DFT results

r²SCAN+rVV10 predicts that NiFe2S6 in Pnnm has a formation energy from the elements of -0.50 eV/atom.